When the fluorite-type PtIn2 (111) surface (t_film = 14.7 Å) is calculated with DFT-PBEsol, the mean distance to the nearest neighbour is 2.751 Å, the distance between the film's outermost nuclei is 12.78 Å and the shortest distance between two atoms is 2.744 Å.
When a (111) slab of Fe3Ge (approximately 8 Å thick, with Pt on the outermost Fe sites) is calculated with DFT-PBEsol, the mean distance to the nearest neighbour is 2.500 Å, the height between the outermost atoms is 6.855 Å and the distance from a replaced site to the nearest atom of the rest of the film is 2.547 Å.
We ran DFT (r2SCAN) on the CrTiHfN3 (010) surface in Imm2 (t_film = 8.6 Å) and found that its mean distance to the nearest neighbour is 2.089 Å, its distance between the film's outermost nuclei is 6.653 Å and its shortest distance between two atoms is 2.008 Å.
When the (110) surface of TiWGe2Si2 in F222 (4.1 Å film) is calculated with DFT-PBEsol, the mean distance to the nearest neighbour is 2.469 Å, the distance between the film's outermost nuclei is 3.356 Å and the shortest distance between two atoms is 2.428 Å.
When a free-standing 2D crystal of Hf3ZrS4Se4 in P3m1 (2-layer) is calculated with PBE+D3(BJ), the mean distance to the nearest neighbour is 2.583 Å, the height between the outermost atoms is 8.973 Å and the mean spacing of the layers is 5.936 Å.
When a sheet of Hf2ZrS3Se3 in Cm (2 layers) is calculated with PBE+D3(BJ), the mean distance to the nearest neighbour is 2.580 Å, the height between the outermost atoms is 9.222 Å and the mean spacing of the layers is 5.973 Å.
We ran DFT-PBEsol on the TiGeSi (010) surface in C2/c (t_film = 8.4 Å) and found that its mean distance to the nearest neighbour is 2.539 Å, its distance between the film's outermost nuclei is 7.375 Å and its shortest distance between two atoms is 2.520 Å.
When the (11-20) surface of AuPdSn2 in P-3m1 (4.2 Å film) is calculated with DFT-PBE, the mean distance to the nearest neighbour is 2.728 Å, the distance between the film's outermost nuclei is 2.958 Å and the shortest distance between two atoms is 2.707 Å.
When the B1 SrO (001) surface (t_film = 7.7 Å) is calculated with DFT-PBEsol, the mean distance to the nearest neighbour is 2.511 Å, the distance between the film's outermost nuclei is 5.069 Å and the shortest distance between two atoms is 2.488 Å.
We ran DFT-PBEsol on the rock-salt ScSe (001) surface (t_film = 16.2 Å) and found that its mean distance to the nearest neighbour is 2.676 Å, its distance between the film's outermost nuclei is 14.19 Å and its shortest distance between two atoms is 2.613 Å.
When the Ca2Si (111) surface in Fm-3m (t_film = 4.1 Å) is calculated with DFT (r2SCAN), the mean distance to the nearest neighbour is 3.099 Å, the distance between the film's outermost nuclei is 2.042 Å and the shortest distance between two atoms is 3.099 Å.
When the NiAl3 (010) surface in C2/m (t_film = 6.9 Å) is calculated with DFT-PBEsol, the mean distance to the nearest neighbour is 2.529 Å, the distance between the film's outermost nuclei is 5.760 Å and the shortest distance between two atoms is 2.405 Å.
When the BeZn2S2Se (11-20) surface in P3m1 (t_film = 5.6 Å) is calculated with DFT (r2SCAN), the mean distance to the nearest neighbour is 2.197 Å, the distance between the film's outermost nuclei is 4.336 Å and the shortest distance between two atoms is 2.054 Å.
When the chalcopyrite CuInSe2 (110) surface (t_film = 6.2 Å) is calculated with DFT-PBE, the mean distance to the nearest neighbour is 2.435 Å, the distance between the film's outermost nuclei is 4.570 Å and the shortest distance between two atoms is 2.357 Å.
When the (010) surface plane of demicheleite-(I) (BiSI) (t_film = 6.2 Å) is calculated with DFT (r2SCAN), the mean distance to the nearest neighbour is 2.704 Å, the distance between the film's outermost nuclei is 4.261 Å and the shortest distance between two atoms is 2.396 Å.
When the HfTiSi4 (010) surface in Amm2 (t_film = 3.6 Å) is calculated with DFT-PBE, the mean distance to the nearest neighbour is 2.440 Å, the distance between the film's outermost nuclei is 4.662 Å and the shortest distance between two atoms is 2.350 Å.
We ran DFT-PBE on the (11-20) surface of CaGa2Sb2 in R-3m (8.7 Å film) and found that its mean distance to the nearest neighbour is 2.708 Å, its distance between the film's outermost nuclei is 7.067 Å and its shortest distance between two atoms is 2.482 Å.
We ran DFT-PBE on the Ga2AlAs2Sb (11-20) surface in P3m1 (t_film = 8.3 Å) and found that its mean distance to the nearest neighbour is 2.510 Å, its distance between the film's outermost nuclei is 7.271 Å and its shortest distance between two atoms is 2.469 Å.
We ran DFT-PBE on the HfTiSi2 (110) surface in Pmc21 (t_film = 9.0 Å) and found that its mean distance to the nearest neighbour is 2.505 Å, its distance between the film's outermost nuclei is 7.779 Å and its shortest distance between two atoms is 2.367 Å.
When the SnOS (001) surface in P213 (t_film = 8.6 Å) is calculated with DFT-PBEsol, the mean distance to the nearest neighbour is 2.140 Å, the distance between the film's outermost nuclei is 8.696 Å and the shortest distance between two atoms is 1.951 Å.
When the HfPtSi (010) surface in Pnma (t_film = 5.9 Å) is calculated with DFT-PBE, the mean distance to the nearest neighbour is 2.537 Å, the distance between the film's outermost nuclei is 4.240 Å and the shortest distance between two atoms is 2.353 Å.
When the Ga2AlPAs2 (11-20) surface in P3m1 (t_film = 4.0 Å) is calculated with DFT-PBEsol, the mean distance to the nearest neighbour is 2.349 Å, the distance between the film's outermost nuclei is 2.580 Å and the shortest distance between two atoms is 2.283 Å.
We ran rev-vdW-DF2 on a free-standing 2D crystal of hexagonal graphite (C) (2-layer) and found that its mean distance to the nearest neighbour is 1.425 Å, its height between the outermost atoms is 3.350 Å and its mean spacing of the layers is 3.349 Å.
When the HfTiN (100) surface in Pmn21 (t_film = 7.9 Å) is calculated with DFT-PBE, the mean distance to the nearest neighbour is 2.064 Å, the distance between the film's outermost nuclei is 6.233 Å and the shortest distance between two atoms is 1.937 Å.